r²SCAN predicts that hexagonal ThBaTe₂ in P6₃/mmc has a share of sunlight that a flat surface absorbs of 58 % and a transmittance of daylight through a film 200 nm thick of 1 %.
r²SCAN gives tetragonal CdMg₃ in I4/mmm a share of sunlight that a flat surface absorbs of 12 %, a plasmonic quality −ε1/ε2 at 250 nm of 5.94, a reflectance at 250 nm of 88 %, a transmittance of daylight through a film 10 nm thick of 22 % and a contrast of the reflectance between polarisations at 250 nm of 1 points.
r²SCAN predicts that orthorhombic AlZnCa in Imma has a share of sunlight that a flat surface absorbs of 29 %, a plasmonic quality −ε1/ε2 at 300 nm of 0.31, a reflectance at 300 nm of 47 %, a transmittance of daylight through a film 10 nm thick of 30 % and a contrast of the reflectance between polarisations at 300 nm of 8 points.
r²SCAN predicts that AcPt2 in Fd-3m has a share of sunlight that a flat surface absorbs of 43 %, a plasmonic quality −ε1/ε2 at 633 nm of 0.30, a reflectance at 633 nm of 64 %, a transmittance of daylight through a film 10 nm thick of 30 %, a contrast of the reflectance between polarisations at 633 nm of 0 points and a ratio of the second-greatest to the greatest of the three principal plasma energies of 1.
r²SCAN gives orthorhombic NiCaSi₂ in Cmcm a share of sunlight that a flat surface absorbs of 45 %, a plasmonic quality −ε1/ε2 at 633 nm of 0.06 and a reflectance at 633 nm of 44 %.
r²SCAN gives hexagonal PdY₂Ge₃ in P6/mmm a share of sunlight that a flat surface absorbs of 50 %, a plasmonic quality −ε1/ε2 at 300 nm of 0.25, a reflectance at 300 nm of 49 %, a transmittance of daylight through a film 10 nm thick of 21 % and a contrast of the reflectance between polarisations at 300 nm of 14 points.
r²SCAN predicts that orthorhombic Ga₂NiLu in Cmcm has a share of sunlight that a flat surface absorbs of 44 %, a plasmonic quality −ε1/ε2 at 633 nm of 0.12, a reflectance at 633 nm of 60 %, a transmittance of daylight through a film 10 nm thick of 24 %, a contrast of the reflectance between polarisations at 633 nm of 7 points and a ratio of the second-greatest to the greatest of the three principal plasma energies of 0.79.
r²SCAN+rVV10 gives rhombohedral Sc₂H₃Cl₂ in R3̄m a share of sunlight that a flat surface absorbs of 71 %, a plasmonic quality −ε1/ε2 at 633 nm of 0.00 and a reflectance at 633 nm of 22 %.
r²SCAN+rVV10 predicts that Au2TlP2 in Cmcm has a share of sunlight that a flat surface absorbs of 50 %, a plasmonic quality −ε1/ε2 at 1064 nm of 0.44, a reflectance at 1064 nm of 61 %, a transmittance of daylight through a film 10 nm thick of 34 % and a contrast of the reflectance between polarisations at 1064 nm of 21 points.
r²SCAN predicts that orthorhombic Ru₂Ca₂Si in Immm has a share of sunlight that a flat surface absorbs of 46 %, a plasmonic quality −ε1/ε2 at 633 nm of 0.01, a reflectance at 633 nm of 52 %, a transmittance of daylight through a film 10 nm thick of 34 %, a contrast of the reflectance between polarisations at 633 nm of 23 points and a ratio of the second-greatest to the greatest of the three principal plasma energies of 0.99.
r²SCAN predicts that Ca3Zn2 in P4/mbm has a share of sunlight that a flat surface absorbs of 23 %, a plasmonic quality −ε1/ε2 at 633 nm of 1.57, a reflectance at 633 nm of 76 % and a transmittance of daylight through a film 10 nm thick of 48 %.
r²SCAN gives Lu2Pt in Pnma a share of sunlight that a flat surface absorbs of 48 %, a plasmonic quality −ε1/ε2 at 633 nm of 0.00, a reflectance at 633 nm of 49 % and a transmittance of daylight through a film 10 nm thick of 28 %.
r²SCAN predicts that hexagonal Ru₁₂Sc₂P₇ in P6̄ has a share of sunlight that a flat surface absorbs of 45 %, a plasmonic quality −ε1/ε2 at 633 nm of 0.00, a reflectance at 633 nm of 54 %, a transmittance of daylight through a film 10 nm thick of 18 %, a contrast of the reflectance between polarisations at 633 nm of 1 points and a ratio of the second-greatest to the greatest of the three principal plasma energies of 0.46.
r²SCAN gives C14 Os₂Y in P6₃/mmc a share of sunlight that a flat surface absorbs of 37 %, a plasmonic quality −ε1/ε2 at 250 nm of 0.36, a reflectance at 250 nm of 53 % and a contrast of the reflectance between polarisations at 250 nm of 1 points.
r²SCAN gives ThSi2-type barium digermanide a share of sunlight that a flat surface absorbs of 50 %, a plasmonic quality −ε1/ε2 at 555 nm of 0.00, a reflectance at 555 nm of 35 %, a transmittance of daylight through a film 10 nm thick of 45 %, a contrast of the reflectance between polarisations at 555 nm of 13 points and a ratio of the second-greatest to the greatest of the three principal plasma energies of 1.
r²SCAN predicts that tetragonal Co₂LiP₂ in I4/mmm has a share of sunlight that a flat surface absorbs of 46 %, a plasmonic quality −ε1/ε2 at 633 nm of 0.32 and a reflectance at 633 nm of 61 %.
r²SCAN+rVV10 predicts that Nb2CS2 in R-3m has a share of sunlight that a flat surface absorbs of 54 %, a plasmonic quality −ε1/ε2 at 633 nm of 0.00 and a reflectance at 633 nm of 31 %.
r²SCAN gives YPd2In in P63/mmc a share of sunlight that a flat surface absorbs of 37 %, a plasmonic quality −ε1/ε2 at 633 nm of 0.76, a reflectance at 633 nm of 58 %, a transmittance of daylight through a film 10 nm thick of 50 %, a contrast of the reflectance between polarisations at 633 nm of 15 points and a ratio of the second-greatest to the greatest of the three principal plasma energies of 1.
r²SCAN predicts that orthorhombic Sn₄Sr in Cmcm has a share of sunlight that a flat surface absorbs of 24 %, a plasmonic quality −ε1/ε2 at 532 nm of 1.15, a reflectance at 532 nm of 74 %, a transmittance of daylight through a film 10 nm thick of 21 %, a contrast of the reflectance between polarisations at 532 nm of 18 points and a ratio of the second-greatest to the greatest of the three principal plasma energies of 0.82.
r²SCAN predicts that AuCu3-type Pt₃Y has a share of sunlight that a flat surface absorbs of 44 %, a plasmonic quality −ε1/ε2 at 633 nm of 0.00, a reflectance at 633 nm of 50 %, a transmittance of daylight through a film 10 nm thick of 12 %, a contrast of the reflectance between polarisations at 633 nm of 0 points and a mean ε2 of the transitions between bands from 800 to 2500 nm of 15.6.
r²SCAN+rVV10 predicts that 1T-rhodium ditelluride has a share of sunlight that a flat surface absorbs of 41 %, a plasmonic quality −ε1/ε2 at 633 nm of 0.00, a reflectance at 633 nm of 55 %, a transmittance of daylight through a film 10 nm thick of 22 %, a contrast of the reflectance between polarisations at 633 nm of 10 points and a mean ε2 of the transitions between bands from 800 to 2500 nm of 21.4.
r²SCAN+rVV10 gives Rb2BiSe6 in R-3 a share of sunlight that a flat surface absorbs of 73 %, a plasmonic quality −ε1/ε2 at 633 nm of 0.00, a reflectance at 633 nm of 21 %, a transmittance of daylight through a film 200 nm thick of 2 % and a contrast of the reflectance between polarisations at 633 nm of 0 points.
r²SCAN gives CaIn2Sn in P4/mmm a share of sunlight that a flat surface absorbs of 19 %, a plasmonic quality −ε1/ε2 at 633 nm of 1.38, a reflectance at 633 nm of 80 %, a transmittance of daylight through a film 10 nm thick of 22 % and a contrast of the reflectance between polarisations at 633 nm of 7 points.
r²SCAN predicts that rhombohedral Cu₄SrP₂ in R3̄m has a share of sunlight that a flat surface absorbs of 57 %, a plasmonic quality −ε1/ε2 at 532 nm of 0.00, a reflectance at 532 nm of 45 %, a transmittance of daylight through a film 10 nm thick of 28 %, a contrast of the reflectance between polarisations at 532 nm of 2 points and a ratio of the second-greatest to the greatest of the three principal plasma energies of 1.